DFT results

monoclinic Zr$_{3}$ZnAl$_{3}$ in C2/m / DFT (r2SCAN) / real permittivity ε′ at 633 nm 2.8 / imaginary permittivity ε″ at 633 nm 17
orthorhombic PdPt$_{4}$ in Immm / DFT (r2SCAN) / real permittivity ε′ at 633 nm -25 / imaginary permittivity ε″ at 633 nm 23
orthorhombic ZrCu$_{2}$ in Cmcm / DFT (r2SCAN) / real permittivity ε′ at 633 nm -0.64 / imaginary permittivity ε″ at 633 nm 28
monoclinic Mg$_{8}$AgZn$_{2}$ in C2/m / DFT (r2SCAN) / real permittivity ε′ at 633 nm -30 / imaginary permittivity ε″ at 633 nm 21
tetragonal YNi$_{2}$Al$_{2}$ in P4/nmm / DFT (r2SCAN) / real permittivity ε′ at 633 nm -7.6 / imaginary permittivity ε″ at 633 nm 15
monoclinic Ag$_{5}$Ga$_{2}$Al$_{2}$ in C2/m / DFT (r2SCAN) / real permittivity ε′ at 633 nm -20 / imaginary permittivity ε″ at 633 nm 23
NpBeP in P63/mmc / DFT (r2SCAN) / real permittivity ε′ at 633 nm 0.26 / imaginary permittivity ε″ at 633 nm 18
tetragonal YCu$_{8}$Al$_{4}$ in I4/mmm / DFT (r2SCAN) / real permittivity ε′ at 633 nm -9.9 / imaginary permittivity ε″ at 633 nm 14
Ca2Ni2Ge2N in C2/m / DFT (r2SCAN) / real permittivity ε′ at 633 nm 0.02 / imaginary permittivity ε″ at 633 nm 9.8
Ba4Bi3 in I-43d / r2SCAN+rVV10 / real permittivity ε′ at 633 nm 13 / imaginary permittivity ε″ at 633 nm 8.7
tetragonal Sc$_{2}$RhAg in P4/mmm / DFT (r2SCAN) / real permittivity ε′ at 633 nm -2.9 / imaginary permittivity ε″ at 633 nm 7.1
tetragonal Hf$_{2}$Ta$_{2}$Rh in I4/mmm / DFT (r2SCAN) / real permittivity ε′ at 633 nm -2.3 / imaginary permittivity ε″ at 633 nm 20
cubic Zn$_{12}$Al$_{17}$ in I-43m / DFT (r2SCAN) / real permittivity ε′ at 633 nm -54 / imaginary permittivity ε″ at 633 nm 27
rhombohedral Li$_{2}$PtP in R3m / DFT (r2SCAN) / real permittivity ε′ at 633 nm -4.7 / imaginary permittivity ε″ at 633 nm 6.0
orthorhombic CaScNi$_{2}$Ga in Imm2 / DFT (r2SCAN) / real permittivity ε′ at 633 nm -3.9 / imaginary permittivity ε″ at 633 nm 18
tetragonal Ti$_{5}$Zn$_{2}$Ga in I4/mmm / DFT (r2SCAN) / real permittivity ε′ at 633 nm -1.4 / imaginary permittivity ε″ at 633 nm 22
tetragonal CaZnGaAl$_{2}$ in I4mm / DFT (r2SCAN) / real permittivity ε′ at 633 nm 16 / imaginary permittivity ε″ at 633 nm 29
rhombohedral ZrTiCN in R3m / DFT (r2SCAN) / real permittivity ε′ at 633 nm 1.7 / imaginary permittivity ε″ at 633 nm 4.3
CrNiRh2 in Pmmm / DFT (r2SCAN) / real permittivity ε′ at 633 nm -15 / imaginary permittivity ε″ at 633 nm 28
tetragonal FePtO$_{4}$ in I4$_{1}$md / r2SCAN+U / real permittivity ε′ at 633 nm 6.3 / imaginary permittivity ε″ at 633 nm 2.6
orthorhombic Ta$_{3}$Mo$_{13}$ in Amm2 / DFT (r2SCAN) / real permittivity ε′ at 633 nm -0.62 / imaginary permittivity ε″ at 633 nm 30
tetragonal HfNbAg$_{2}$Ge$_{4}$ in P4mm / DFT (r2SCAN) / real permittivity ε′ at 633 nm 1.2 / imaginary permittivity ε″ at 633 nm 30
orthorhombic La$_{3}$Cu$_{4}$Ge$_{4}$ in Immm / DFT (r2SCAN) / real permittivity ε′ at 633 nm 9.0 / imaginary permittivity ε″ at 633 nm 18
monoclinic Ba$_{2}$Rh$_{2}$Si in C2/c / DFT (r2SCAN) / real permittivity ε′ at 633 nm 2.4 / imaginary permittivity ε″ at 633 nm 15
Mn2Pt2O7 in Fd-3m / r2SCAN+U / real permittivity ε′ at 633 nm 4.2 / imaginary permittivity ε″ at 633 nm 3.7
monoclinic Pd$_{5}$Sb in C2/m / DFT (r2SCAN) / real permittivity ε′ at 633 nm -8.6 / imaginary permittivity ε″ at 633 nm 18
tetragonal Sc$_{4}$HfAl$_{5}$ in P4/mmm / DFT (r2SCAN) / real permittivity ε′ at 633 nm -0.87 / imaginary permittivity ε″ at 633 nm 18
cubic CeAu₂Cd in Fm-3m / DFT (r2SCAN) / real permittivity ε′ at 633 nm -5.4 / imaginary permittivity ε″ at 633 nm 10
Sc3SnO in P4/mbm / DFT (r2SCAN) / real permittivity ε′ at 633 nm 1.6 / imaginary permittivity ε″ at 633 nm 10
monoclinic Y$_{2}$NiSn$_{3}$ in Cm / DFT (r2SCAN) / real permittivity ε′ at 633 nm 1.1 / imaginary permittivity ε″ at 633 nm 22
orthorhombic AuSnIrSe$_{3}$ in Cmcm / DFT (r2SCAN) / real permittivity ε′ at 633 nm 9.6 / imaginary permittivity ε″ at 633 nm 17
Ca5Mg3 in P4/mmm / DFT (r2SCAN) / real permittivity ε′ at 633 nm -7.5 / imaginary permittivity ε″ at 633 nm 4.1